DFT results

formula & system & method & remark & quadrupole coupling C_Q of ¹⁷O [MHz] & field-gradient asymmetry η \\
\hline
InGaZnO4 in a low-density amorphous state at 4.75 g/cm³ & O atom (neighbours Ga at 1.82 Å (which has 4 O), In at 2.05 Å (4 O), Zn at 2.17 Å (4 O); 3.08 Å from the defect) at an O vacancy holding one H (charge +1; as H on metal; the missing O was bonded to 2 In and 1 Ga; nearest metals Ga at 1.7 Å, In at 2.1 Å, Zn at 3.3 Å, In at 3.4 Å and In at 3.6 Å) & LAK on r2SCAN geometries & such values missed their lab check; a learned potential made the glass; includes a lasting rearrangement of the glass & 4.00 & 0.57 \\